First-principles data

Q: What does DFT-r2SCAN give for the (301) surface of ZnB2O4 (I-4)?
A: The surface energy is 1.30 J/m2.

Task: estimate the DFT-r2SCAN result for K3Pd8Hg (R3m).
Answer: formation energy -0.07 eV/atom

Task: estimate the DFT-r2SCAN result for the (111) surface of CaInN (P4/nmm).
Answer: surface energy 0.68 J/m2

Task: estimate the a learned potential (on structures that it relaxed and DFT didn't) result for Ca2Mo3O8 (P63mc) (ion: Cu, by: interstitial, directions: 1).
Answer: migration barrier for interstitial Cu along the easiest path, by a learned potential 1.15 eV

Q: What does DFT-r2SCAN give for the Zn8Al8BiAs7S8(01-18) surface (R3m)?
A: The surface energy is 0.64 J/m2.

Q: What does DFT-r2SCAN give for Ta3Zn (P4/nmm)?
A: The bulk modulus is 169 GPa.

Q: What does DFT-r2SCAN give for Fe5CoGa2 (Pbam)?
A: The shear modulus is 71 GPa and the Young's modulus is 185 GPa.

Task: estimate the r2SCAN+rVV10 result for RbBaPdTaO6 (F-43m).
Answer: bulk modulus 178 GPa

Task: estimate the DFT-HSE06 result for Sr6Pb7Mn13O39 (P1).
Answer: formation energy -1.73 eV/atom

Task: estimate the DFT-r2SCAN result for Pt2Si (I4/mmm) (face: (0 0 1), rich: Si).
Answer: surface energy of the lowest termination of (001) at the Si-rich limit 1.36 J/m² and work function of the lowest termination of (001) at the Si-rich limit 4.96 eV

Task: estimate the r2SCANh result for TlAg12Ga5B6O24 (C2).
Answer: formation energy -1.42 eV/atom

Task: estimate the r2SCAN+rVV10 result for Cu2WTe4 (Pban).
Answer: bulk modulus 26 GPa

Q: What does DFT-r2SCAN give for Li2V7S8 (P-3m1)?
A: The density is 3.92 g/cm³, the energy above competing phases is 40 meV/atom and the cohesive energy is 4.81 eV/atom.

Task: estimate the DFT-r2SCAN result for the Ir3Sn7(211) surface (Im-3m).
Answer: surface energy 0.74 J/m2

Task: estimate the r2SCAN+rVV10 result for the BaPbS2(100) surface (I41/amd).
Answer: surface energy 0.39 J/m2

Task: estimate the HSE06 (on a learned potential's structures, which DFT didn't relax again where its forces were small, with any size correction from that potential's own relaxations, and in HSE06's lattice) result for Mg6TiO8 (P4332) (remark: here with no correction for the supercell's size).
Answer: migration barrier for interstitial Cu along the easiest path, by HSE06 4.65 eV